| Crystal | Case | Theory | Remark | H dissociation energy to interstitial H 6.3 Å into a-In₃GaZn₂O₈, EF at the VBM of a-In₃GaZn₂O₈ [eV] | H binding energy relative to interstitial H 6.3 Å into a-In₃GaZn₂O₈, positive if bound, EF at midgap of a-In₃GaZn₂O₈ [eV] | Binding energy relative to interstitial H 6.3 Å into amorphous In₃GaZn₂O₈, bound positive, Fermi level at the amorphous In₃GaZn₂O₈ conduction band edge [eV] |
|---|---|---|---|---|---|---|
| substitutional Ge on an In site with added H near the amorphous HfO₂/amorphous In₃GaZn₂O₈ interface | 3.3 angstroms inside the In₃GaZn₂O₈ (amorphous) from interface 1 | r²SCAN | one site in one model; its depth differs with its charge; not checked against measurements | -0.20 | -0.20 | -0.20 |